At the EAM (force field) level, Fe$_4$Co$_3$Ni [P4/mmm, tetragonal] shows a volume of 11 Å³/atom.
According to PBE, rhodium sesquioxide [R$\bar{3}$c, rhombohedral] (under biaxial strain of +3% in the (0001) plane) has a strain normal to the (0001) plane of -3.552 %.
At the LDA level, TiW$_2$ [Fmmm, orthorhombic] shows a density of states within about 0.2 eV of the Fermi level of 0.987 states/eV per atom and a mean Fermi velocity of 4.633 10⁵ m/s.
According to optB86b-vdW, IrNi$_2$Si$_6$ [Immm, orthorhombic] (using the CoNi$_2$Si$_6$ cell parameters) has a density of states within about 0.2 eV of the Fermi level of 0.147 states/eV per atom.
At the PBEsol level, wurtzite aluminium phosphide (shear strain of +2.25% between the [11$\bar{2}$0] and [0001] directions) shows a mean distance to the nearest neighbour of 2.362 Å, a shortest distance from P to its first shell of neighbours of 2.362 Å and a longest distance from P to its first shell of neighbours of 2.376 Å.
According to PET-OMat-S (machine-learned potential), In$_2$TeS [R$\bar{3}$m, rhombohedral] has a shear modulus (Hill average) of 12.74 GPa, a Young's modulus (Hill average) of 35.03 GPa, an elastic constant C11 of 68.77 GPa, an elastic constant C12 of 42.49 GPa, an elastic constant C13 of 37.00 GPa and an elastic constant C33 of 54.31 GPa.
At the PBE level, BaAlSiH [P3m1, trigonal] shows a theoretical band gap of 0.7 eV.
According to SevenNet-l3i5 (machine-learned potential), SnCSi$_6$ [P$\bar{4}$2m, tetragonal] (uniaxial [001] strain of +2.25%) has a volume of 19 Å³/atom.